Computed values

Formula  Space group  Case  Theory  Remark  Result
SrHg₂InBi  No. 12  under biaxial strain of -1% in the (010) plane  MACE-MPA-0 (machine-learned potential)  -  energy relative to the unstrained structure 0.639 meV/atom; mean biaxial stress (tension positive) -0.330 GPa
BaFePtP₂  No. 22  -3% axial strain in the [110] direction  hybrid DFT (HSE06)  doubtful: it relaxed to a cell whose proportions differ from the given one's by over 8%  computed band gap Eg 0.00 eV
AuAg₂Te₂  No. 12  +2.4% biaxial strain parallel to (010), zero out-of-plane strain  DFT (PBEsol)  -  ⟨dNN⟩ 2.757 Å; d_min(Au–first shell) 2.708 Å; distance from Au to its farthest first-shell neighbor 2.956 Å
Rb₄Al₅In  No. 44  under biaxial strain of +1% in the (001) plane  DFT (PBEsol)  -  mean atomic volume 33.0 Å³/atom
BaLuTe2H  P4/mmm  on the lattice of BaLuTe2F  hybrid DFT (HSE06)  -  ⟨dNN⟩ 2.795 Å; ⟨d⟩ from the H site to its 2 NNs 2.176 Å
Co6In5Al  Cmmm  -  PBEsol+DMFT  -  long-time d-shell moment in the paramagnet (maximum over sites) 0.353 μB; largest instantaneous d-shell magnetic moment 1.409 μB; quasiparticle mass enhancement 1.784
Lu₃C₂  No. 164  -  DFT (PBEsol)  -  formation energy per atom -0.39 eV atom⁻¹
Li3PSe4  Pmn21  -  hybrid DFT (HSE06)  -  distance from P to its farthest first-shell neighbor 2.211 Å